Formula; Case; Method; Remark; Result
OH-terminated amorphous SiO2 (4.1 OH nm⁻²); "band of the bend of OH bonded to Si (mixed with the Si-O stretch of OH bonded to Si; motion of the slab's own bonds; the 3rd highest in wavenumber of 3 such; one mode per cell) at the reacting site after the step O-H* + SiH3(NiPr2) → O-SiH3* + HNiPr2, 1.5 nm² per periodic cell"; PBEsol; "not checked against measurements; one small patch, and a learned potential made the glass; the product may have lower forms; less sure, as it couples to atoms that were held"; IR intensity per cell from the dynamic dipole normal to the surface 23 km/mol
AlN(10-10), with one NH2 on each top Al and one H on each top N; "band of the rock of NH2 bonded to Al (mixed with the Al-N stretch of NH2 bonded to Al; 6 modes per cell) at the reacting site before the step N-H* + MoO2Cl2 → N-MoO2Cl* + HCl, 0.9 nm² cell"; PBEsol; not checked against measurements; IR intensity per cell from the dynamic dipole normal to the surface 62 km/mol
β-phase Si3N4 (0001) surface with areal densities of 6.0 NH2/nm² and 6.0 NH/nm²; "band of the Si-C stretch of CH2 bonded to C and Si (mixed with the skeletal bend at Si bonded to C, two Cl and N; 2 modes per cell) at the reacting site after the step N-H* + Si(nPr)Cl3 → N-Si(nPr)Cl2* + HCl, 1.5 nm² per periodic cell"; PBEsol; "not checked against measurements; the product may have lower forms"; IR intensity per cell from the dynamic dipole normal to the surface 0.2 km/mol
H–Si(111) (one Si–H bond per surface Si); "band of the rock of CH3 bonded to N (mixed with the rock of CH3 bonded to C; the higher in wavenumber of 2 such; 3 modes per cell) at the reacting site after the step Si-H* + Hf(NEtMe)4 → Si-Hf(NEtMe)3* + HNEtMe, 1.2 nm² per periodic cell"; PBEsol; "not checked against measurements; the product may have lower forms"; IR intensity per cell from the dynamic dipole normal to the surface 19 km/mol
clean α-Al2O3(0001) surface; "band of the C-H stretch of CH3 bonded to N (the 3rd highest in wavenumber of 3 such; 2 modes per cell) at the reacting site after the step SiMe3(NMe2) → SiMe3* + NMe2*, 1.4 nm² per periodic cell"; r2SCAN+rVV10; "not checked against measurements; the product may have lower forms"; IR intensity per cell from the dynamic dipole normal to the surface 2.8 km/mol
OH-covered monoclinic HfO2(-111) (2.3 terminal OH nm⁻², 2.3 bridging OH nm⁻²); band of the bend of OH bonded to Hf (3 modes per cell), 1.3 nm² per periodic cell; PBEsol; "not checked against measurements; rough, from few k-points"; IR intensity per cell summed over both in-plane directions 260 km/mol
otherwise hydrogen-covered germanium (110) face; band of the Si-H stretch of SiH2 bonded to C and Ge (2 modes per cell) at the reacting site after the step SiH3CH3(g) → SiH2CH3* + H* (at two bonded surface atoms (bare Ge and bare Ge)), 1.4 nm² per periodic cell; r2SCAN+rVV10; "not checked against measurements; this method's intensities are noisy on Si and Ge, and weak ones by twofold or more; the product may have lower forms"; IR intensity per cell from the dynamic dipole normal to the surface 3.0 km/mol
otherwise H-covered 4H-SiC(000-1) with bilayer steps; "band of the antisymmetric Si-H stretch of SiH3 bonded to Si (one mode per cell) at the reacting site after the step SiH4(g) → SiH3* + H* (at an atom of a step's edge and the lower terrace's nearest (bare Si and bare C); with very narrow terraces), 2.6 nm² per periodic cell"; r2SCAN+rVV10; "not checked against measurements; the product may have lower forms"; IR intensity per cell from the dynamic dipole normal to the surface 0.0 km/mol
otherwise hydrogen-passivated Si0.5Ge0.5(001)-2×1 surface; band of the umbrella of SiH3 bonded to Si (2 modes per cell) at the reacting site after the step Si2H6(g) → SiH3* + SiH3* (at the two atoms of one dimer (bare Si and bare Si)), 2.5 nm² per periodic cell; r2SCAN+rVV10; "not checked against measurements; this method's intensities are noisy on Si and Ge, and weak ones by twofold or more; the product may have lower forms"; IR intensity per cell from the dynamic dipole normal to the surface 200 km/mol
bare Ru(0001); band of the antisymmetric C-H stretch of CH3 bonded to Si (2 modes per cell) at the reacting site before the step Cl* + SiMe3* → SiMe3Cl (earlier: SiMe3Cl dissociates at its bond to Cl), 1.0 nm² cell; rev-vdW-DF2; not checked against measurements; IR intensity per cell from the dynamic dipole normal to the surface 2.7 km/mol